DD-PBE0 on HSE06 geometries run on ordered Hf0.5Zr0.5O2 (No. 7), substitutional gallium on the hafnium site (Ga_Hf), polar orthorhombic phase, Hf and Zr in alternate (001) planes, charge +1, spin 1, about C1 symmetry, nucleus: Zr with 7 O at 2.02 to 2.35 Å, 2.35 Å from the atom with the most spin (remark: a lower, rearranged state exists; the isotropic part lacks core polarization) finished: axial ⁹¹Zr hyperfine coupling b (A∥ = a + 2b) = 0.21 MHz
PBEsol on HSE06 geometries run on monoclinic ZrO2 (P21/c), C on O's site next to a vacancy of O, charge -1, spin 1/2, on the O site with 4 Zr at a mean 2.21 Å and the O site with 3 Zr at a mean 2.09 Å, about C1 symmetry, nucleus: Zr with 5 O at 2.07 to 2.32 Å and 1 C at 2.10 Å, 3.47 Å from the atom with the most spin (remark: hardly checked against measurements for such a metal; the orbital term is left out, and may be large; the isotropic part lacks core polarization) finished: axial ⁹¹Zr hyperfine coupling b (A∥ = a + 2b) = -7.45 MHz